Relaxed structures from a DFT study of interstitial O near the interface of SiO2 on the polar faces of 4H-SiC (model 3)

They can include metastable forms and reference structures, such as a clean host or a free molecule. Learned potentials proposed many of the starting structures, and made any amorphous part.

A periodic cell (C91H8O63Si119), relaxed in r2SCAN:
281
Lattice="11.0972 0 0 -0.4268 11.089 0 -0.2774 0.1456 26.3739" pbc="T T T"
C 4.121 4.496 0.595
C 3.269 7.486 0.583
C 0.033 0.055 0.74
C 8.028 0.789 0.664
C 5.026 1.528 0.691
C 1.955 2.186 0.744
C 10.126 3.015 0.722
C 7.135 3.767 0.672
C 1.151 5.223 0.736
C 5.505 9.646 0.669
C 9.295 5.97 0.787
C 6.309 6.711 0.752
C 0.329 8.175 0.784
C 8.506 8.984 0.813
C 2.411 10.412 0.833
Si 3.712 2.754 1.226
Si 9.768 1.266 1.267
Si 6.735 2.03 1.302
Si 0.723 3.5 1.328
Si 8.847 4.245 1.317
Si 5.847 4.983 1.296
Si 2.863 5.74 1.256
Si 8.026 7.206 1.337
Si 5.008 7.942 1.293
Si 4.185 10.887 1.273
Si -0.107 6.459 1.361
Si 2.025 8.66 1.367
Si 10.225 9.448 1.399
Si 7.17 10.186 1.361
Si 1.62 0.546 1.612
C 9.726 1.279 3.193
C 6.723 2.025 3.192
C 3.718 2.764 3.157
C 0.743 3.502 3.223
C 8.852 4.24 3.211
C 5.855 4.983 3.187
C 2.881 5.732 3.171
C -0.1 6.462 3.246
C 8.013 7.219 3.223
C 5.005 7.943 3.191
C 7.161 10.166 3.233
C 4.165 10.891 3.19
C 2.036 8.668 3.255
C 10.173 9.428 3.276
C 1.61 0.546 3.402
Si 6.297 0.302 3.841
Si 8.435 2.512 3.831
Si 5.432 3.259 3.813
Si 2.455 4.004 3.823
Si 7.572 5.478 3.832
Si 4.579 6.218 3.826
Si 6.72 8.434 3.841
Si 3.34 1.052 3.878
Si 0.307 1.797 3.9
Si 10.562 4.739 3.856
Si 1.608 6.946 3.867
Si 9.723 7.698 3.874
Si 3.739 9.172 3.854
Si 0.764 9.889 3.939
Si 8.876 10.656 3.866
C 6.297 0.299 5.734
C 8.433 2.516 5.731
C 5.437 3.26 5.714
C 2.458 4.005 5.73
C 7.574 5.478 5.73
C 4.582 6.22 5.726
C 6.719 8.431 5.736
C 3.325 1.051 5.765
C 0.317 1.792 5.781
C 10.57 4.743 5.752
C 1.609 6.954 5.762
C 9.718 7.697 5.766
C 3.737 9.178 5.751
C 0.758 9.905 5.813
C 8.867 10.652 5.758
Si 6.718 2.028 6.346
Si 5.861 4.987 6.348
Si 1.607 0.558 6.402
Si 9.71 1.29 6.381
Si 3.737 2.778 6.368
Si 0.755 3.518 6.386
Si 8.861 4.247 6.356
Si 2.884 5.724 6.379
Si -0.096 6.467 6.39
Si 8.005 7.203 6.364
Si 5.011 7.94 6.367
Si 2.039 8.674 6.408
Si 10.141 9.418 6.409
Si 7.154 10.153 6.363
Si 4.168 10.9 6.378
C 6.714 2.027 8.228
C 8.87 4.253 8.239
C 5.857 4.989 8.237
C 8.012 7.206 8.248
C 7.154 10.147 8.248
C 1.601 0.561 8.296
C 9.713 1.287 8.257
C 3.727 2.777 8.253
C 0.76 3.517 8.278
C 2.88 5.728 8.276
C -0.089 6.476 8.284
C 5.009 7.94 8.256
C 2.033 8.682 8.299
C 10.142 9.422 8.3
C 4.157 10.901 8.259
Si 7.154 3.76 8.836
Si 10.985 0.061 8.928
Si 8.001 0.79 8.853
Si 4.997 1.545 8.874
Si 2.035 2.287 8.927
Si 10.145 3.01 8.881
Si 4.149 4.49 8.899
Si 1.178 5.238 8.929
Si 9.298 5.984 8.885
Si 6.306 6.717 8.866
Si 3.306 7.447 8.924
Si 0.328 8.199 8.947
Si 8.438 8.92 8.915
Si 5.442 9.669 8.874
Si 2.453 10.412 8.917
C 7.988 0.784 10.72
C 7.161 3.766 10.7
C 6.314 6.722 10.743
C 10.973 0.068 10.839
C 4.983 1.548 10.761
C 2.036 2.288 10.841
C 10.148 3 10.762
C 4.139 4.486 10.8
C 1.174 5.234 10.842
C 9.318 5.992 10.771
C 3.303 7.451 10.835
C 8.445 8.913 10.827
C 5.439 9.672 10.754
C 2.448 10.422 10.812
C 0.335 8.214 10.869
Si 6.711 2.037 11.283
Si 8.881 4.256 11.32
Si 5.871 4.992 11.31
Si 9.649 1.298 11.411
Si 8.02 7.167 11.437
Si 5.035 7.947 11.376
Si 7.149 10.157 11.376
Si 4.166 10.905 11.391
Si 1.59 0.564 11.453
Si 3.741 2.776 11.498
Si 0.739 3.502 11.452
Si 2.875 5.719 11.482
Si -0.085 6.483 11.479
Si 2.047 8.716 11.491
Si 10.138 9.44 11.51
C 6.696 2.031 13.092
C 8.919 4.272 13.145
C 5.858 5.003 13.126
C 5.087 7.97 13.236
C 7.142 10.149 13.247
C 1.571 0.597 13.347
C 9.563 1.295 13.315
C 0.676 3.453 13.348
C 4.196 10.894 13.279
C 2.961 5.991 13.407
C -0.044 6.493 13.399
C 8.028 7.127 13.366
C 2.074 8.81 13.414
C 3.771 2.73 13.497
C 10.136 9.463 13.468
Si 6.323 0.364 13.77
Si 4.741 6.268 13.843
Si 6.773 8.412 13.839
Si 0.153 1.745 13.867
Si 8.27 2.671 13.854
Si 5.627 3.323 13.917
Si 10.536 4.757 13.918
Si 7.542 5.277 13.889
Si 3.345 0.969 13.955
Si 1.635 7.133 14.046
Si 9.715 7.685 14.023
Si 3.868 9.187 13.96
Si 8.763 10.673 13.988
Si 0.775 10 14.055
Si 2.277 3.548 14.284
O 2.599 5.1 14.517
C 7.163 3.743 15.117
O 6.442 0.589 15.387
O 4.991 6.06 15.446
O -0.129 1.693 15.475
O 10.235 4.778 15.543
H 9.693 7.659 15.505
O 6.732 8.332 15.465
O 3.341 0.748 15.582
O 4.23 9.14 15.594
O 8.444 10.691 15.622
O 1.679 7.301 15.693
O 0.957 10.129 15.707
O 1.946 3.148 15.845
H 7.184 3.737 16.202
Si 7.109 11.134 16.45
Si 5.565 8.782 16.497
Si 0.772 2.339 16.641
Si 1.906 11.102 16.619
Si 4.777 6.096 17.039
Si 10.54 4.785 17.128
Si 1.863 6.712 17.19
O 6.289 10 17.288
O 1.439 1.115 17.434
O 3.236 5.913 17.386
O 7.932 1.227 17.46
O 0.732 5.64 17.481
O 5.27 7.57 17.525
O -0.176 3.264 17.566
O 5.54 4.888 17.78
O 2.754 10.431 17.805
O 9.384 5.498 18.014
O 1.792 7.77 18.413
Si 7.618 1.68 18.958
O 7.043 3.189 19.004
Si 5.723 4.106 19.183
O 10.508 7.62 19.445
Si 2.602 10.488 19.419
Si 9.636 6.239 19.455
O 4.467 3.16 19.584
O 6.554 0.679 19.68
Si 0.918 8.176 19.721
O 9.007 1.63 19.79
O 1.179 9.785 19.832
O 3.855 9.587 19.929
O 3.086 0.912 20.021
O 8.176 6.623 20.004
O 5.956 5.206 20.344
O 10.43 5.137 20.359
O 5.907 7.858 20.532
Si 3.855 2.165 20.722
Si 6.776 6.523 20.794
Si 4.798 8.917 21.055
O 1.372 7.589 21.172
Si 6.29 0.594 21.291
Si 9.057 1.691 21.399
O 5.032 1.538 21.645
O 2.927 3.032 21.718
Si 10.373 4.48 21.834
O 5.596 10.155 21.755
O 9.419 3.182 21.866
O 10.128 0.65 22
O 7.606 1.233 21.985
O 2.818 5.679 22.094
O 3.831 8.111 22.059
Si 2.484 7.254 22.301
O 0.713 4.121 22.449
O 7.122 6.346 22.371
Si 2.318 4.229 22.613
O 9.675 5.571 22.781
O 8.736 9.631 23.253
Si 8.278 5.984 23.432
Si 9.499 11.051 23.442
O 2.015 7.585 23.856
O -0.128 11.014 24.111
O 2.736 4.158 24.194
O 8.664 7.274 24.306
Si 8.054 8.736 24.417
O 9.029 0.829 24.46
O 7.811 4.89 24.499
O 6.447 8.613 24.515
O 5.303 4.157 24.6
O 7.134 2.425 24.661
O 3.955 9.111 24.682
O 5.96 11.099 24.659
O 4.074 6.405 24.753
Si 3.165 7.73 25.048
Si 3.927 4.82 25.1
Si 7.591 0.988 25.185
Si 6.774 3.878 25.193
Si 5.382 9.672 25.187
Si 0.819 0.392 25.558
O 1.359 1.967 25.697
O 8.537 9.435 25.785
O 1.743 10.548 25.782
H 4.757 1.657 25.965
H 9.881 3.186 25.997
H 0.818 5.363 26.011
H 6.051 6.856 26.03
H 9.053 6.129 26.072
H 0.051 8.332 26.06

A periodic cell (C91H8O63Si119), relaxed in r2SCAN:
281
Lattice="11.0972 0 0 -0.4268 11.089 0 -0.2774 0.1456 26.3739" pbc="T T T"
C 4.121 4.497 0.596
C 3.272 7.485 0.583
C 0.036 0.052 0.736
C 8.029 0.789 0.659
C 5.026 1.525 0.686
C 1.957 2.184 0.74
C 10.127 3.012 0.715
C 7.132 3.765 0.665
C 1.152 5.221 0.732
C 6.31 6.71 0.748
C 5.506 9.645 0.665
C 9.296 5.967 0.781
C 0.332 8.172 0.778
C 8.508 8.985 0.808
C 2.413 10.409 0.83
Si 3.713 2.752 1.224
Si 9.77 1.263 1.261
Si 6.734 2.027 1.296
Si 0.724 3.498 1.322
Si 8.846 4.243 1.309
Si 5.847 4.982 1.293
Si 2.863 5.739 1.256
Si 8.027 7.205 1.33
Si 5.01 7.941 1.291
Si 4.186 10.884 1.271
Si -0.106 6.456 1.356
Si 2.026 8.657 1.365
Si 10.228 9.445 1.393
Si 7.171 10.185 1.358
Si 1.623 0.544 1.609
C 9.727 1.274 3.186
C 6.723 2.021 3.186
C 3.719 2.76 3.154
C 0.745 3.498 3.216
C 8.851 4.236 3.203
C 5.854 4.98 3.182
C 2.881 5.729 3.169
C -0.099 6.458 3.24
C 8.014 7.217 3.216
C 5.006 7.94 3.188
C 7.161 10.162 3.228
C 4.166 10.887 3.188
C 2.037 8.664 3.252
C 10.176 9.423 3.27
C 1.612 0.541 3.399
Si 6.298 0.297 3.837
Si 8.435 2.507 3.822
Si 5.433 3.255 3.809
Si 2.456 4 3.819
Si 10.563 4.735 3.848
Si 7.571 5.476 3.823
Si 4.58 6.214 3.823
Si 6.72 8.431 3.837
Si 3.342 1.047 3.876
Si 0.309 1.792 3.893
Si 1.609 6.942 3.864
Si 9.724 7.694 3.868
Si 3.74 9.168 3.853
Si 0.765 9.884 3.935
Si 8.877 10.648 3.857
C 6.298 0.292 5.731
C 8.433 2.509 5.72
C 5.439 3.256 5.711
C 2.46 3.999 5.726
C 10.569 4.738 5.742
C 7.569 5.477 5.718
C 4.582 6.216 5.722
C 6.717 8.424 5.732
C 8.866 10.639 5.746
C 3.328 1.045 5.764
C 0.319 1.785 5.772
C 1.611 6.948 5.759
C 9.718 7.691 5.76
C 3.738 9.173 5.751
C 0.76 9.897 5.809
Si 6.72 2.021 6.341
Si 8.855 4.246 6.335
Si 5.859 4.984 6.344
Si 1.609 0.55 6.396
Si 9.709 1.275 6.36
Si 3.74 2.774 6.367
Si 0.755 3.512 6.376
Si 2.886 5.718 6.375
Si -0.096 6.461 6.382
Si 8.004 7.198 6.359
Si 5.011 7.934 6.368
Si 2.041 8.667 6.408
Si 10.142 9.411 6.403
Si 7.154 10.144 6.359
Si 4.17 10.894 6.38
C 9.709 1.263 8.226
C 6.716 2.017 8.225
C 8.857 4.255 8.209
C 5.854 4.986 8.234
C 8.012 7.201 8.244
C 7.154 10.133 8.246
C 1.605 0.549 8.287
C 3.732 2.774 8.253
C 0.753 3.509 8.267
C 2.882 5.72 8.272
C -0.088 6.472 8.275
C 5.007 7.931 8.261
C 2.038 8.672 8.3
C 10.146 9.416 8.295
C 4.162 10.893 8.264
Si 8.004 0.775 8.845
Si 10.114 2.992 8.819
Si 7.147 3.755 8.824
Si 10.99 0.056 8.919
Si 5 1.539 8.879
Si 2.038 2.275 8.914
Si 4.149 4.487 8.905
Si 1.181 5.237 8.918
Si 9.299 5.979 8.87
Si 6.308 6.711 8.869
Si 3.306 7.434 8.934
Si 0.331 8.194 8.944
Si 8.443 8.913 8.913
Si 5.443 9.656 8.882
Si 2.458 10.401 8.918
C 7.994 0.756 10.714
C 10.072 2.97 10.664
C 7.148 3.761 10.686
C 6.324 6.719 10.75
C -0.11 0.068 10.835
C 4.993 1.546 10.77
C 2.031 2.291 10.818
C 4.148 4.494 10.815
C 1.174 5.231 10.83
C 9.323 5.985 10.757
C 8.46 8.906 10.829
C 5.442 9.653 10.768
C 2.459 10.411 10.816
C 3.301 7.427 10.852
C 0.343 8.212 10.867
Si 6.733 2.025 11.276
Si 0.633 3.489 11.306
Si 8.864 4.248 11.279
Si 5.883 4.993 11.326
Si 1.612 0.573 11.442
Si 9.651 1.281 11.401
Si 8.035 7.163 11.436
Si 5.033 7.925 11.395
Si 7.155 10.134 11.382
Si 4.175 10.9 11.398
Si 3.76 2.793 11.513
Si 2.877 5.693 11.526
Si -0.078 6.479 11.465
Si 2.058 8.702 11.5
Si 10.156 9.442 11.51
C 6.794 1.998 13.079
C 0.38 3.445 13.144
C 8.89 4.264 13.097
C 5.901 5.01 13.146
O 1.789 3.512 13.157
C 1.636 0.633 13.331
C 9.588 1.257 13.341
C 5.079 7.926 13.269
C 7.154 10.113 13.259
C 4.215 10.905 13.283
C -0.024 6.502 13.39
C 8.065 7.127 13.37
C 2.104 8.748 13.44
C 2.978 5.775 13.525
C 10.178 9.478 13.474
C 4.027 2.785 13.591
Si 6.355 0.352 13.767
Si 0.174 1.744 13.823
Si 8.337 2.654 13.85
Si 6.779 8.376 13.85
Si 5.79 3.301 13.909
Si 10.458 4.803 13.874
Si 7.572 5.284 13.888
Si 4.728 6.212 13.889
Si 3.414 1.057 13.964
Si 9.753 7.706 14.021
Si 3.884 9.187 13.971
Si 8.777 10.648 13.995
Si 1.687 7.029 14.074
Si 0.829 10.025 14.069
Si 2.816 4.027 14.26
C 7.257 3.737 15.121
O 6.471 0.582 15.385
O 0.138 1.905 15.434
O 10.201 4.873 15.514
O 4.94 5.961 15.505
H 9.735 7.678 15.504
O 6.732 8.277 15.479
O 3.444 0.827 15.581
O 4.248 9.154 15.607
O 8.474 10.687 15.635
O 2.098 3.699 15.729
O 1.751 7.256 15.71
O 1 10.267 15.722
H 7.241 3.717 16.206
Si 1.036 2.675 16.522
Si 5.576 8.771 16.503
Si 7.13 11.128 16.452
Si 2.39 0.173 16.614
Si 10.515 4.907 17.097
Si 4.75 6.083 17.098
O 1.713 1.471 17.345
Si 1.87 6.779 17.251
O 6.317 9.983 17.285
O 7.931 1.225 17.466
O -0.001 3.445 17.492
O 0.613 5.866 17.517
O 3.203 5.911 17.47
O 5.245 7.568 17.533
O 5.525 4.887 17.833
O 2.693 10.521 17.834
O 9.327 5.512 18.021
O 1.835 7.851 18.459
Si 7.617 1.674 18.965
O 7.047 3.185 19.023
Si 5.733 4.103 19.229
O 10.504 7.649 19.442
Si 2.574 10.528 19.448
Si 9.622 6.27 19.452
O 4.473 3.167 19.629
O 6.547 0.68 19.687
Si 0.904 8.217 19.748
O 9.011 1.617 19.788
O 3.836 9.622 19.929
O 1.153 9.827 19.873
O 8.168 6.671 20.013
O 3.061 0.939 20.073
O 5.984 5.203 20.384
O 10.412 5.164 20.354
O 5.87 7.86 20.515
Si 3.853 2.177 20.766
Si 6.77 6.551 20.805
Si 4.778 8.932 21.049
O 1.344 7.612 21.195
Si 6.291 0.595 21.299
Si 9.062 1.691 21.396
O 5.036 1.537 21.671
O 2.933 3.049 21.761
O 9.419 3.186 21.849
Si 10.359 4.494 21.824
O 5.595 10.154 21.754
O 10.136 0.655 22.001
O 7.613 1.231 21.986
O 2.806 5.698 22.096
O 3.807 8.134 22.055
Si 2.468 7.271 22.311
O 0.702 4.143 22.439
O 7.116 6.407 22.383
Si 2.303 4.253 22.627
O 9.653 5.572 22.778
O 8.739 9.633 23.248
Si 8.265 6.003 23.436
Si 9.504 11.052 23.44
O 2.012 7.59 23.869
O -0.124 11.011 24.109
O 2.707 4.189 24.21
O 8.675 7.28 24.32
Si 8.059 8.742 24.418
O 9.033 0.831 24.457
O 7.776 4.908 24.49
O 6.452 8.616 24.514
O 5.282 4.135 24.599
O 7.144 2.43 24.654
O 3.96 9.111 24.68
O 5.961 11.103 24.655
O 4.082 6.407 24.753
Si 3.92 4.824 25.105
Si 3.17 7.731 25.052
Si 7.594 0.991 25.181
Si 6.76 3.877 25.188
Si 5.386 9.674 25.184
Si 0.824 0.388 25.555
O 1.364 1.963 25.692
O 8.538 9.448 25.783
O 1.747 10.543 25.779
H 4.753 1.653 25.961
H 9.883 3.182 25.99
H 0.822 5.362 26.007
H 6.05 6.855 26.027
H 9.056 6.128 26.066
H 0.056 8.329 26.054

A periodic cell (C91H8O63Si119, charge +1, net moment 1 μB), relaxed in r2SCAN:
281
Lattice="11.0972 0 0 -0.4268 11.089 0 -0.2774 0.1456 26.3739" pbc="T T T"
C 4.122 4.5 0.589
C 3.268 7.492 0.579
C 0.029 0.053 0.736
C 8.025 0.789 0.66
C 5.025 1.531 0.684
C 1.957 2.177 0.729
C 10.126 3.013 0.718
C 7.135 3.768 0.667
C 1.153 5.221 0.731
C 6.307 6.712 0.747
C 5.502 9.648 0.666
C 9.294 5.97 0.782
C 0.328 8.176 0.777
C 8.502 8.983 0.804
C 2.411 10.422 0.821
Si 3.715 2.762 1.222
Si 9.758 1.266 1.265
Si 6.734 2.033 1.296
Si 0.714 3.504 1.33
Si 8.843 4.247 1.313
Si 5.847 4.985 1.291
Si 2.863 5.744 1.253
Si 8.021 7.207 1.332
Si 5.006 7.946 1.29
Si 4.189 10.891 1.272
Si -0.112 6.459 1.358
Si 2.019 8.658 1.365
Si 10.217 9.446 1.396
Si 7.166 10.187 1.357
Si 1.605 0.544 1.616
C 9.724 1.279 3.19
C 6.722 2.025 3.188
C 3.716 2.765 3.152
C 0.744 3.5 3.218
C 8.852 4.24 3.208
C 5.854 4.984 3.184
C 2.88 5.734 3.167
C -0.1 6.462 3.241
C 8.012 7.218 3.22
C 5.005 7.944 3.188
C 7.161 10.165 3.23
C 4.164 10.893 3.188
C 2.035 8.672 3.25
C 10.172 9.428 3.273
C 1.608 0.547 3.401
Si 6.295 0.303 3.839
Si 8.432 2.514 3.83
Si 5.431 3.261 3.81
Si 2.455 4.007 3.822
Si 7.57 5.479 3.831
Si 4.579 6.22 3.824
Si 6.717 8.435 3.84
Si 3.339 1.054 3.876
Si 0.302 1.798 3.902
Si 10.559 4.741 3.856
Si 1.606 6.947 3.865
Si 9.719 7.698 3.873
Si 3.739 9.174 3.853
Si 0.76 9.889 3.941
Si 8.872 10.656 3.865
C 6.296 0.299 5.732
C 8.432 2.516 5.729
C 5.435 3.26 5.711
C 2.458 4.006 5.728
C 10.57 4.743 5.749
C 7.573 5.478 5.728
C 4.582 6.22 5.723
C 6.718 8.431 5.734
C 3.736 9.178 5.748
C 3.324 1.051 5.763
C 0.316 1.793 5.78
C 1.609 6.955 5.759
C 9.717 7.697 5.764
C 0.757 9.906 5.813
C 8.866 10.651 5.757
Si 6.717 2.026 6.345
Si 5.86 4.987 6.348
Si 1.607 0.558 6.404
Si 9.709 1.289 6.382
Si 3.736 2.777 6.368
Si 0.755 3.518 6.387
Si 8.86 4.246 6.356
Si 2.885 5.724 6.379
Si -0.096 6.467 6.391
Si 8.005 7.203 6.365
Si 5.011 7.94 6.367
Si 2.039 8.674 6.409
Si 10.141 9.418 6.411
Si 7.153 10.152 6.363
Si 4.167 10.9 6.378
C 6.711 2.028 8.226
C 8.869 4.254 8.237
C 5.855 4.99 8.235
C 8.01 7.207 8.248
C 7.152 10.147 8.247
C 1.599 0.561 8.296
C 9.711 1.287 8.256
C 3.725 2.778 8.252
C 0.758 3.518 8.277
C 2.878 5.729 8.274
C -0.091 6.477 8.283
C 5.007 7.941 8.254
C 2.032 8.682 8.298
C 10.141 9.423 8.3
C 4.155 10.902 8.258
Si 7.153 3.759 8.837
Si 10.984 0.061 8.932
Si 7.999 0.789 8.855
Si 4.996 1.544 8.876
Si 2.035 2.286 8.931
Si 10.145 3.01 8.883
Si 4.148 4.489 8.901
Si 1.178 5.237 8.932
Si 9.298 5.984 8.887
Si 6.305 6.717 8.868
Si 3.306 7.447 8.927
Si 8.437 8.92 8.918
Si 5.44 9.668 8.877
Si 2.453 10.411 8.92
Si 0.328 8.199 8.951
C 7.985 0.785 10.72
C 7.158 3.767 10.698
C 6.312 6.723 10.743
C 10.97 0.069 10.839
C 4.979 1.549 10.761
C 2.033 2.289 10.842
C 10.146 3.001 10.762
C 4.136 4.487 10.8
C 1.171 5.235 10.842
C 9.316 5.993 10.772
C 3.3 7.452 10.836
C 8.443 8.914 10.828
C 5.436 9.673 10.754
C 2.446 10.424 10.812
C 0.333 8.215 10.869
Si 6.707 2.039 11.286
Si 8.877 4.259 11.324
Si 5.867 4.995 11.314
Si 9.645 1.3 11.416
Si 8.016 7.169 11.442
Si 5.031 7.949 11.381
Si 7.145 10.158 11.381
Si 4.162 10.907 11.396
Si 1.586 0.566 11.459
Si 3.738 2.778 11.505
Si 0.735 3.504 11.458
Si 2.872 5.722 11.488
Si -0.088 6.485 11.485
Si 2.044 8.719 11.496
Si 10.134 9.442 11.517
C 6.694 2.032 13.093
C 8.917 4.271 13.146
C 5.855 5.002 13.127
C 5.085 7.969 13.238
C 7.14 10.149 13.248
C 1.569 0.598 13.348
C 9.56 1.295 13.316
C 0.673 3.454 13.349
C 4.194 10.895 13.281
C 2.958 5.99 13.41
C -0.046 6.494 13.401
C 8.026 7.126 13.368
C 2.073 8.811 13.415
C 3.768 2.731 13.498
C 10.134 9.464 13.469
Si 6.321 0.365 13.776
Si 6.77 8.413 13.845
Si 0.149 1.746 13.873
Si 8.265 2.673 13.86
Si 5.624 3.324 13.922
Si 10.532 4.759 13.925
Si 7.538 5.278 13.895
Si 4.74 6.27 13.851
Si 3.342 0.969 13.961
Si 9.712 7.687 14.029
Si 3.866 9.19 13.967
Si 8.759 10.674 13.995
Si 1.632 7.136 14.054
Si 0.772 10.001 14.062
Si 2.274 3.548 14.291
O 2.596 5.101 14.516
C 7.159 3.746 15.119
O 6.443 0.593 15.389
O 4.993 6.06 15.449
O -0.134 1.693 15.478
O 10.226 4.779 15.545
H 9.69 7.659 15.51
O 6.729 8.332 15.468
O 3.338 0.747 15.585
O 4.23 9.141 15.596
O 8.441 10.692 15.624
O 1.676 7.304 15.695
O 0.954 10.131 15.709
O 1.94 3.148 15.846
H 7.178 3.74 16.204
Si 5.564 8.784 16.504
Si 7.108 11.138 16.457
Si 0.766 2.339 16.648
Si 1.903 11.102 16.627
Si 4.776 6.096 17.045
Si 10.534 4.787 17.132
Si 1.859 6.712 17.195
O 6.286 10.003 17.291
O 1.435 1.116 17.437
O 3.233 5.914 17.381
O 7.934 1.232 17.461
O 0.73 5.638 17.476
O 5.267 7.571 17.529
O -0.185 3.265 17.567
O 5.539 4.887 17.779
O 2.753 10.43 17.808
O 9.378 5.504 18.014
O 1.788 7.77 18.415
Si 7.619 1.686 18.961
O 7.042 3.193 19.005
Si 5.72 4.107 19.184
O 10.502 7.622 19.446
Si 2.602 10.487 19.424
Si 9.632 6.241 19.457
O 4.465 3.159 19.58
O 6.559 0.681 19.682
Si 0.912 8.178 19.723
O 9.01 1.641 19.791
O 1.179 9.785 19.836
O 3.857 9.586 19.929
O 3.087 0.911 20.024
O 8.172 6.62 20.012
O 5.947 5.207 20.345
O 10.43 5.135 20.354
O 5.906 7.859 20.544
Si 3.857 2.165 20.721
Si 6.771 6.52 20.799
Si 4.798 8.92 21.06
O 1.366 7.586 21.173
Si 6.292 0.597 21.292
Si 9.057 1.699 21.398
O 5.036 1.544 21.645
O 2.929 3.034 21.717
Si 10.376 4.484 21.831
O 5.594 10.159 21.76
O 9.42 3.187 21.876
O 10.131 0.656 22
O 7.611 1.233 21.99
O 2.824 5.683 22.098
O 3.825 8.121 22.067
Si 2.481 7.257 22.297
O 7.117 6.336 22.377
O 0.715 4.127 22.45
Si 2.32 4.232 22.606
O 9.683 5.583 22.775
O 8.729 9.632 23.25
Si 8.283 5.981 23.426
Si 9.494 11.05 23.432
O 2.01 7.585 23.857
O -0.133 11.005 24.11
O 2.738 4.159 24.193
O 8.657 7.271 24.311
Si 8.049 8.733 24.411
O 9.034 0.827 24.465
O 7.833 4.882 24.499
O 6.441 8.611 24.519
O 5.312 4.17 24.595
O 7.128 2.423 24.66
O 3.946 9.121 24.685
O 5.958 11.1 24.658
O 4.078 6.412 24.756
Si 3.163 7.733 25.037
Si 3.93 4.825 25.087
Si 7.591 0.988 25.176
Si 6.781 3.882 25.183
Si 5.378 9.674 25.179
Si 0.803 0.389 25.552
O 1.369 1.963 25.703
O 8.534 9.434 25.782
O 1.752 10.575 25.786
H 4.757 1.659 25.959
H 9.88 3.186 25.993
H 0.82 5.359 26.005
H 6.048 6.858 26.026
H 9.05 6.131 26.067
H 0.047 8.331 26.053
